Calculated properties

According to r2SCAN meta-GGA, tetragonal Ni-Rh-Pd-Sn compound NiRhPdSn (I$\bar{4}$m2, tetragonal) has a mean Bader basin volume (Ni) of 11.6 Å³, a mean Bader basin volume (Rh) of 16.5 Å³, a mean Bader basin volume (Pd) of 16.0 Å³ and a mean Bader basin volume (Sn) of 14.9 Å³.
At the r2SCAN meta-GGA level, cubic Zr-Pd-Zn-Al compound ZrPdZnAl (F$\bar{4}$3m, cubic) shows a states at the Fermi level of 0.32 per eV per atom.
At the r2SCAN meta-GGA level, tetragonal magnesium gold germanide Mg$_4$AuGe (P4/mmm, tetragonal) shows a mean interband ε2 from 800 to 2500 nm of 27.
According to r²SCAN+rVV10, monoclinic potassium thallium gallium iodide K$_2$TlGa$_3$I$_6$ (C2/m, monoclinic) has a volume of 38.6 Å³/atom.
According to r²SCAN+U+rVV10, Cd3CoCl8 (R-3m) has an energy above hull of 11 meV/atom and a density of 3.95 g/cm³.
According to r²SCAN+rVV10, orthorhombic cesium barium arsenide CsBaAs (Pnma, orthorhombic) has a quadrupole coupling size (Ba) of 41.0 MHz, a highest NQR line (Ba) of 21.0 MHz, a field gradient Vzz (As) of 1.99 ×10²¹ V/m², a field gradient's asymmetry (As) of 0.18, a quadrupole coupling size (As) of 15.0 MHz and a highest NQR line (As) of 7.53 MHz.
At the r2SCAN meta-GGA level, tetragonal lanthanum cobalt nitride La$_2$CoN$_2$ (I4/mmm, tetragonal) shows a net moment of 0.00 μB/atom.
According to r2SCAN meta-GGA, monoclinic Y-Fe-Sn compound Y$_3$FeSn$_3$ (C2/m, monoclinic) has a states at the Fermi level of 0.45 per eV per atom.
According to r2SCAN meta-GGA, TiVH4 (P4/mmm) has a net moment of 0.29 μB/atom.
According to r2SCAN meta-GGA, tetragonal Ta-Nb-Zn compound TaNb$_4$Zn (P4/mmm, tetragonal) has a states at the Fermi level per eV per atom of its element (Ta 5d) of 0.72, a states at the Fermi level per eV per atom of its element (Nb 4d) of 0.98 and a states at the Fermi level per eV per atom of its element (Zn 3d) of 0.028.
According to r²SCAN+rVV10 shifted to the HSE06 gap, monoclinic potassium protactinium bromide K$_3$PaBr$_6$ (P2$_1$/c, monoclinic) has a calculated onset above band gap of 0.11 eV, an onset of direct absorption at 10 per μm of 6.36 eV, a direct absorption at 589 nm of 6.6 per μm and an efficiency of an ideal solar cell 0.5 μm thick by direct absorption of 13.8 %.
According to r2SCAN meta-GGA, monoclinic Zr-Ta compound Zr$_5$Ta (Cm, monoclinic) has a permittivity at 633 nm (ε1) of -3.3 and a permittivity at 633 nm (ε2) of 19.
At the r2SCAN meta-GGA level, tetragonal Ti-Rh-Pt compound Ti$_5$RhPt$_2$ (P$\bar{4}$m2, tetragonal) shows an interband ε2 (0.5 eV) of 78, an interband ε2 (0.75 eV) of 56, an interband ε2 (1 eV) of 51, an interband ε2 (1.25 eV) of 40, an interband ε2 (1.5 eV) of 33 and an interband ε2 (2 eV) of 25.
At the r2SCAN meta-GGA level, monoclinic strontium palladium germanide Sr$_2$Pd$_3$Ge$_2$ (C2/m, monoclinic) shows a shear modulus of 27.0 GPa, a Young's modulus of 71.2 GPa, a Poisson ratio of 0.32, a density of 6.93 g/cm³, a hydrostatic bulk modulus of 64.5 GPa and a universal anisotropy index of 1.0.
According to r2SCAN meta-GGA, MgAg3Au4 (I4/mmm) has an interband ε2 (3 eV) of 5.3 and an interband ε2 (5 eV) of 4.5.
According to r2SCAN meta-GGA, monoclinic Mg-Cu-Al compound Mg$_3$Cu$_4$Al$_7$ (C2/m, monoclinic) has a nearest neighbours (Cu–Al) of 2.45 Å and a nearest neighbours (Mg–Cu) of 2.73 Å.
According to r2SCAN meta-GGA, monoclinic La-Pd-Au compound LaPdAu$_{11}$ (C2/m, monoclinic) has a permittivity at 633 nm (ε1) of -7.2 and a permittivity at 633 nm (ε2) of 17.
According to r2SCAN meta-GGA, orthorhombic hafnium zirconium cobalt silicide Hf$_2$ZrCo$_4$Si$_4$ (Immm, orthorhombic) has a plasma frequency of 2.37 eV, a rms Fermi velocity of 2.75 ×10⁵ m/s, a resistivity times mean free path of 25.8 ×10⁻¹⁶ Ω m², a lowest plasma frequency of 1.54 eV, a highest plasma frequency of 3.09 eV and a resistivity times mean free path along best axis of 16.1 ×10⁻¹⁶ Ω m².
According to r²SCAN+rVV10 shifted to the HSE06 gap, triclinic C$_{30}$H$_{40}$Br$_2$O$_2$S$_2$ (P$\bar{1}$, triclinic) has an onset of direct absorption at 1 per μm of 4.36 eV, a calculated onset above band gap of 0.39 eV, an onset of direct absorption at 10 per μm of 4.43 eV, a direct absorption at 589 nm of 0.00 per μm and an efficiency of an ideal solar cell 0.5 μm thick by direct absorption of 0.0 %.
At the r2SCAN meta-GGA level, AgAu5Zn6 (Cmmm) shows a mean Bader basin volume (Ag) of 16.9 Å³, a mean Bader basin volume (Au) of 20.2 Å³ and a mean Bader basin volume (Zn) of 11.6 Å³.
According to r2SCAN meta-GGA, orthorhombic Ba-Au-Al compound Ba$_3$Au$_2$Al$_2$ (Immm, orthorhombic) has a states at the Fermi level of 0.64 per eV per atom.
At the r2SCAN meta-GGA level, orthorhombic Y-Zn-Al compound YZnAl (Ima2, orthorhombic) shows a net moment of 0.09 μB/atom.
According to r²SCAN+rVV10, monoclinic gallium chromium telluride GaCrTe$_3$ (P2$_1$/m, monoclinic) has an energy of formation of -0.36 eV/atom.
According to r2SCAN meta-GGA, Li2U3O7(PO4)2 (I41/amd) has an elastic constant (C11) of 183 GPa, an elastic constant (C12) of 37.8 GPa, an elastic constant (C13) of 39.4 GPa, an elastic constant (C33) of 98.0 GPa, an elastic constant (C44) of 23.3 GPa and an elastic constant (C66) of 5.6 GPa.